crystal  space group  system  functional  remark  result
tetragonal iron disilicide  -  platinum at the silicon position, 1 in 16  DFT-HSE06  -  D(E) averaged from about 0.4 eV below to about 0.4 eV above EF 0.170 states/eV per atom
MgZr2As2  P4/mbm  (101) surface, 12.8 Å film  DFT-HSE06  -  calculated band gap 0.0 eV
Zr2TaRh  P4/mmm, #123  neutral zirconium-on-tantalum antisite defect, 32-atom cell  DFT-r2SCAN  -  D(E) averaged from about 0.4 eV below to about 0.4 eV above EF 0.851 states/eV per atom
2H-tungsten disulfide  -  manganese at the tungsten position, 1 in 8  DFT (LDA)  doubtful: it includes the strain energy of another functional's geometry  ΔE_sub 1.8 eV
nickel monoaluminide (NiAl)  P3m1, #156  (11-20)-oriented surface, 4.1 Å film  DFT (LDA)  -  D(E) averaged from about 0.2 eV below to about 0.2 eV above EF 0.910 states/eV per atom
Hf6MoAl  I4/mmm, #139  -  MACE-MPA-0 (machine-learned potential)  -  E_f -0.1 eV per atom
Ba8AuN2  C2/m  -  DFT-PBEsol  -  K0 8 GPa
(100)-oriented lutetium cobaltite perovskite surface  -  8.1 Å film  DFT-PBEsol  -  work function 4.9 eV
Sr2RuAlO6  Fm-3m, #225  barium at the strontium position, 1 in 8  DFT-r2SCAN  not the ground state  total spin magnetic moment of the cell 12 μ_B; max. atomic spin moment ms 1.957 μ_B
(11-20)-oriented Sr2NiGe surface  R3m, #160  4.2 Å film  HSEsol  doubtful: it includes the strain energy of another functional's geometry  surface formation energy 0.7 J m-2
ScCuSSe  C2/m, #12  -  DFT-HSE06  -  mean atomic volume 20 A^3/atom
(100)-oriented CaCu2GeSe4 surface  I-42m, #121  15.2 Å film  PET-MAD-S 1.6 (machine-learned potential)  -  surface formation energy 0.7 J m-2